* bare Si(100), with buckled dimers (p(2×2)) versus amorphous Si3N4 with 4.3 NH2 and 4.3 NH per nm², initial uptake of SiCl4 with no inhibitor, precursor at 10 Pa: transition-state theory on rev-vdW-DF2//r2SCAN+rVV10 (no better than guessing on published processes) (remark: this method missed its lab check on sticking probabilities; first steps on ideal surfaces, not a film's selectivity; one patch of a glass that a learned potential made; the slab has a lower form; this approach missed its lab check on selectivity; uptake on bare Si may be too low) common logarithm of the uptake rate on bare Si normalized to that on Si3N4 at 400 °C -0.9, common logarithm of the uptake rate on bare Si normalized to that on Si3N4 at 500 °C -0.9